Pd3Ti2(110) slab (Cmcm, orthorhombic), top layer Pd, then Ti and Pd by r2SCAN -> surface energy σ 1.84 J/m²
MnSeO4·5H2O (P-1), (01-1) surface, ending in H (out of OH2) over H, O, OH (out of O2H), H, O (out of O2H), O, SeH2, OH (out of OH2) and H by r2SCAN+U+rVV10 -> surface energy σ 0.30 J/m²
andalusite (Al2O5Si), (110) surface plane, top layer 2 O, then half a plane of Al2Si2O2 and O by r2SCAN -> surface energy σ 0.87 J/m²
monoclinic La2O5Si(102) slab, top layer 2 O, then O by r2SCAN -> surface energy σ 0.67 J/m²
Y4N2Te3 (P21/c), (100) surface, ending in Te over Te and Y by r2SCAN+rVV10 -> surface energy σ 0.68 J/m²
Cd3Hg2S4Se(100) slab (I-4m2, tetragonal), top layer Cd3Hg2S4Se, then Cd3Hg2S4Se by r2SCAN+rVV10 -> surface energy σ 0.47 J/m²
perovskite NiO3Sm(121) slab (Pnma, orthorhombic), top layer 4 O, then O by r2SCAN -> surface energy σ 1.41 J/m²
Al2Mg9Sr(110) slab (I4_1/amd, tetragonal), top layer half a plane of SrMg, then 2 Mg by r2SCAN -> surface energy σ 0.75 J/m²
T2-MgAl2C2 (P-3m1), (10-10) surface, ending in half a plane of Mg over AlC by r2SCAN -> surface energy σ 2.03 J/m²
InO3Si(0001) slab (P-31m, trigonal), top layer In, then 3 O by r2SCAN -> surface energy σ 1.28 J/m²
LaNRh2Si2(101) slab (I4/mmm, tetragonal), top layer half a plane of La, then Rh by r2SCAN -> surface energy σ 1.76 J/m²
NbNiB2 (Pnma), (101) surface, ending in 2 Ni over 2 B by r2SCAN -> surface energy σ 3.08 J/m²
HfS2(0001) slab (R-3m, rhombohedral), top layer S, then Hf by r2SCAN+rVV10 -> surface energy σ 0.14 J/m²
Ag6F12Zr(11-20) slab (R-3, rhombohedral), top layer AgF, then F by r2SCAN -> surface energy σ 0.26 J/m²
TaNi2TeSe (Pnma), (001) surface, ending in TeSe over 2 Ni by r2SCAN+rVV10 -> surface energy σ 0.20 J/m²
CoMoP(001) slab (Pnma, orthorhombic), top layer Mo, then P by r2SCAN -> surface energy σ 2.53 J/m²